Computed values

With r2SCAN meta-GGA, we obtain for intermetallic CsHg (R-3m) a sliding barrier ΔE_slide of 0.09 meV Å⁻² and an energy barrier for interlayer sliding at the more resistant gap if two exist of 0.09 meV Å⁻².

With PBEsol, we obtain for GaN: GaN with 1 C, 1 Ga and 1 O added, and 2 N removed, in charge state +1, structure 87cab4 a total energy change from the initial state of -0.26 eV.

With r2SCAN meta-GGA, we obtain for BaCa3Hf2O7(O2) (Pmc2_1) a crystallographic density D_x of 5.90 g/cm^3, a formation energy ΔE_cp relative to the most competing phases of 67 meV per atom and a cohesive energy E_c of 6.34 eV/atom.

Calculations on germanium alloyed with 10% silicon and grown at 900 °C with 10^20.47 gallium atoms per cubic centimeter with HSE (25% exact exchange in Si, 33% in Ge) yield an acceptor depth of 0.0140 eV.

With r2SCAN meta-GGA, we obtain for W2C (Pbcn) a crystallographic density D_x of 16.89 g/cm^3, a formation energy ΔE_cp relative to the most competing phases of 110 meV per atom, a cohesive energy E_c of 7.86 eV/atom and a total DOS at the Fermi energy of 0.45 per eV per atom. Experimentally, W2C (hexagonal (L'3), P63/mmc) has a density of 17.34 g/cm³ (X-ray density). Experimentally, W2C (hexagonal) has a cohesive energy of 8.44 eV per atom (atomization energy from thermochemical data at 298 K).

Calculations on ZnSbAsO6 (P312) with r2SCAN meta-GGA yield a cell volume per atom of 10.8 Å³/atom.

With r2SCAN+rVV10, we obtain for WSiO5 (P4/n) a formation energy ΔE_cp relative to the most competing phases of 15 meV per atom.

With r2SCAN meta-GGA, we obtain for lithium lutetium oxide (LiLuO2) (R-3m) a crystallographic density D_x of 7.65 g/cm^3, a formation energy ΔE_cp relative to the most competing phases of 76 meV per atom and a cohesive energy E_c of 5.97 eV/atom.

Calculations on LuMoO4Cl (P-1) with r2SCAN meta-GGA yield a cell volume per atom of 16.7 Å³/atom.

Calculations on AlAs grown at 900 °C (anion share 0.65) with Be at a doping level of 10^19.5 cm⁻³ with r2SCAN yield a log₁₀(p/cm⁻³) of 19.50, an acceptor depth of 0.0578 eV and a thermodynamic supersaturation of -0.247 eV.

With r2SCAN meta-GGA, we obtain for the (10-10) surface plane of WB2P4 (P6_3mc) a surface formation energy of 2.14 J m-2.

With DFT (PBE), we obtain for cesium aluminum oxide (Cs6Al4O9) (R-3m) a calculated smallest valence-to-conduction band separation at the same k-point of 2.90 eV.

With r2SCAN+rVV10, we obtain for CrCl2 (P-4m2) (remark: the magnetic order is undecided) a magnetization M of 1.33 μB per atom.

With r2SCAN meta-GGA, we obtain for thorium hafnium antimonide (ThHfSb) (I4/mmm) a magnetization M of 0.00 μB per atom.

Calculations on the (0 0 1) surface plane of cesium platinum phosphide (CsPt2P2) (I4/mmm) with r2SCAN+rVV10 yield a work function of 0.74 eV.

With r2SCAN meta-GGA, we obtain for TbNi2B6 (Cmmm) a cell volume per atom of 9.1 Å³/atom.

Calculations on europium platinum silicide (EuPt2Si2) (P4/nmm) with r2SCAN meta-GGA yield a cell volume per atom of 17.8 Å³/atom.

With r2SCAN+rVV10, we obtain for TlOCl (R-3m) a crystallographic density D_x of 7.53 g/cm^3, a formation energy ΔE_cp relative to the most competing phases of -2 meV per atom and a cohesive energy E_c of 3.06 eV/atom.

Calculations on Rh/Rh(100) at 750 K and 30 ML/s with DFT (PBE) yield a terrace diffusion barrier of 0.912 eV and an E_a for step descent of 1.21 eV.

With HSE06+D3, we obtain for sodium lead mercury chloride (Na2PbHg3Cl12) (C2/m) a calculated E_gap of 2.64 eV.

Calculations on the (0 0 1) surface plane of Ruddlesden–Popper Cs3Cd2Cl7 with HSE06, with the vacuum from r2SCAN+rVV10 yield a HSE06 ionization potential of 6.60 eV and a hybrid-functional (HSE06) electron affinity at the most stable facet of 2.73 eV.

Calculations on the Au overlayer on Ag(111) (−1% applied strain) with PBE yield an ε_d − E_F of -3.57 eV, a minimum energy change for swapping with a second-layer atom of -0.05 eV, a height of OH above the scaling line of 0.09 eV and an overpotential η of oxygen reduction of 0.778 V.

With DD-r2SCANH with spin-orbit coupling, we obtain for cesium scandium bromide (Cs3Sc2Br9) (P6_3/mmc) a calculated E_gap of 5.54 eV.

Calculations on stishovite (SiO2) (P42/mnm) with r2SCAN meta-GGA yield a self-trapping energy for holes of 0.03 eV and a self-trapped hole level depth of 0.91 eV.

Calculations on thallium niobium oxide (TlNbO4) (P2/c) with r2SCAN meta-GGA yield a formation energy of -2.04 eV/atom.

With r2SCAN meta-GGA, we obtain for intermetallic NaHf4Rh3Au2 (P4/mmm) a cell volume per atom of 18.6 Å³/atom.

With DFT (PBE), we obtain for a film of TiN 2 nm thick with magnesium segregated at its Σ5(210) grain boundaries a Cu solution energy of 0.930 eV, a Cu migration barrier of 1.09 eV and a boundary energy σ_GB of 1.49 J m-2.

With G₀W₀@r2SCAN, before the exciton, we obtain for sodium lithium molybdenum oxide (NaLiMoO4) (P4_122) a calculated fundamental gap from G0W0 without electron–hole interaction of 7.06 eV.

Calculations on barium zinc fluoride (Ba2ZnF6) (Cmce) with r2SCAN meta-GGA yield a crystallographic density D_x of 5.56 g/cm^3, a formation energy ΔE_cp relative to the most competing phases of -1 meV per atom and a cohesive energy E_c of 4.87 eV/atom.

With r2SCAN meta-GGA, we obtain for intermetallic GdAl4 (Imma) a magnetization M of 0.00 μB per atom.

With r2SCAN meta-GGA, we obtain for In2O3: In2O3 with 2 F and 1 H added, in charge state −1, structure b22f53 a total energy change from the initial state of -0.51 eV.

Calculations on YOI (P4/nmm) with HSE06+D3 yield a calculated E_gap of 4.40 eV.